rutile HfO2 (001), 8.0 Å thick film | PBEsol | E_vac − E_VBM 5.2 eV